Task: estimate the Boltzmann transport at a constant relaxation time (r2SCAN's bands fitted to HSE06's, with spin-orbit coupling) result for Bi3InSe6 [R3m, #160] (temperature: 900, bands: hse06, doping: 19).
Answer: CRTA Seebeck coefficient α at 900 K for 10¹⁹ cm⁻³ electron doping -205 μV K⁻¹, conductivity effective mass m*c for 10¹⁹ cm⁻³ n-type doping at 900 K 0.28 mₑ, n-type complexity factor Nv*K* at 900 K and n = 10¹⁹ cm⁻³ 0.7, maximum n-type power factor at 900 K (τ = 10 fs) 6.8 μW/(cm K²), (S²σ)_max for electron doping along the highest-PF axis (CRTA, τ = 10 fs, T = 900 K) 10.3 μW/(cm K²) and best-to-worst-axis S²σ ratio at 900 K, at the electron concentration that maximises the best-axis S²σ 907.5

Task: estimate the HSE06 result for Ag3Ga3SiS8 [P-4, #81].
Answer: computed lowest direct bandgap 2.89 eV, mass per unit volume 4.10 g/cm3 and formation energy with respect to competing phases 7 meV per atom

Q: What does r²SCAN give for the (311) surface of Zr4Pd2O [Fd-3m]?
A: The surface energy per unit area is 1.82 J/m².

Q: What does GGA-PBEsol give for Y3Ru [Pnma, #62]?
A: The bulk modulus K is 65 GPa.

Task: estimate the Boltzmann equation in r2SCAN+U result for SrZnV(PO4)2 [P-1, #2].
Answer: relative contribution of phonon coherences to the lattice thermal conductivity at 300 K (BTE, r2SCAN+U) 10.00 % and mean relative phonon linewidth at 300 K (BTE, r2SCAN+U) 2.10 %

Task: estimate the r²SCAN result for a (111)-oriented surface of NiGaSn [F-43m, #216] (spin-restricted).
Answer: surface energy per unit area 0.99 J/m²

Task: estimate the r²SCAN result for Sn5SbTe4 [I4/mmm].
Answer: volume 31.5 Å3/atom

Q: What does r²SCAN give for SmCrB4 [Pbam, #55] (spin-restricted)?
A: The volume is 10.1 Å3/atom.